DFT results

* O substituting for N in a stack of amorphous HfO2 sandwiched between TiN(001) electrodes, with 5.2 nm⁻² of excess O, N = 8.6×10¹³ cm⁻², inside the electrode at 4.3 Å from interface 1, first shell of 6 Ti: r²SCAN (remark: one site in one model; only its sign was checked against measurements) ΔΦe, positive for increasing effective work function -0.02 eV
* orthorhombic Hf0.5Zr0.5O2 MIM capacitor with (111)-oriented TiN electrodes, 5.6 added O atoms per nm² and one Hf replaced by Ti, 6.3×10¹³ defects/cm² in orthorhombic Hf0.5Zr0.5O2, on a site with 7 O neighbors, 3.0 Å from the electrode's surface plane at interface 1: LAK (remark: one site in one model; the oxide holds a little charge at the Fermi level; only its sign was checked against measurements) ΔΦe, positive for increasing effective work function 0.10 eV
* substitutional Si_Al in the a-Al2O3-based stack between W(110) electrodes, O excess 6.2 nm⁻², 4-fold O-coordinated site in a-Al2O3, 3.1 Å from the electrode's outermost plane at interface 1, 8.8×10¹³ cm⁻²: PBEsol (remark: one site in one model; only its sign was checked against measurements) ΔΦe, positive for increasing effective work function -0.18 eV
* C in place of O in the a-HfO2 stack between W(110) electrodes, with an added 6.2 O/nm², d = 1.0 Å from the electrode's outermost plane, interface 1, 1 Hf + 2 W coordination, 8.8×10¹³ cm^-2: r²SCAN (remark: one site in one model; another form of the defect shifts it differently; only its sign was checked against measurements) ΔΦe, positive for increasing effective work function -0.03 eV
* F on O's site in a stack of amorphous HfO2 between Ti3AlC(001) electrodes, d = 1.8 Å from the electrode's outermost plane, interface 1, 1 Al + 2 Hf coordination, 7.2×10¹³ cm^-2: r²SCAN (remark: one site in one model; includes a wider rearrangement of the stack; the oxide holds a little charge at the Fermi level; only its sign was checked against measurements) ΔΦe, positive for increasing effective work function -0.07 eV
* O interstitial in a monoclinic ZrO2(010) stack sandwiched between TiN(001) electrodes, with 5.5 more O atoms per nm², in m-ZrO2, 4.3 Å from the electrode surface plane at interface 1, areal density 9.2×10¹³ cm⁻²: LAK (remark: one site in one model; the defect moves or rebonds away from this site; includes a wider rearrangement of the stack; only its sign was checked against measurements) ΔΦe, positive for increasing effective work function 0.14 eV
* Al on Ti's site in a stack of amorphous Ta2O5 between TiN(001) electrodes with 5.2 more O per nm², in the electrode's outer plane at interface 1, at a site bonded to 5 N + 1 O, 8.6×10¹³ per cm²: HSE06 (remark: one site in one model; only its sign was checked against measurements) ΔΦe, positive for increasing effective work function 0.08 eV
* interstitial O in a stack of orthorhombic Hf0.5Zr0.5O2 between W(001) electrodes, 1.6 Å from the electrode's outer plane at interface 2, 7.5×10¹³ per cm²: LAK (remark: one site in one model; only its sign was checked against measurements) ΔΦe, positive for increasing effective work function 0.00 eV
* substitutional Mg_Al in the a-Al2O3-based stack between Mo(110) electrodes, O excess 6.2 nm⁻², interface 1, 2.5 Å from the electrode's outermost plane, site with 5 O neighbours, 8.9×10¹³ per cm²: HSE06 (remark: one site in one model; only its sign was checked against measurements) ΔΦe, positive for increasing effective work function 0.34 eV
* substitutional Al on the Ta site in the TaN(001)/m-HfO2(001)/TaN(001) metal–insulator–metal stack, outermost electrode layer at interface 1, site coordinated by 4 N + 1 O, 7.5×10¹³ cm⁻²: HSE06 (remark: one site in one model; includes a wider rearrangement of the stack; another form of the defect shifts it differently; only its sign was checked against measurements) ΔΦe, positive for increasing effective work function -0.16 eV
* interstitial O in a stack of amorphous SiO2 between Ru(0001) electrodes with 1.1 more O per nm², 1.2 Å from the electrode's outer plane at interface 1, 10.5×10¹³ per cm²: r²SCAN (remark: one site in one model; only metastable here; only its sign was checked against measurements) ΔΦe, positive for increasing effective work function 0.04 eV
* Pt(111)/m-HfO2(010)/Pt(111) stack with an interstitial H, distance to the outermost electrode plane 1.7 Å, interface 1, sheet density 9.4×10¹³ cm⁻²: HSE06 (remark: one site in one model; run without spin; only its sign was checked against measurements) ΔΦe, positive for increasing effective work function -0.05 eV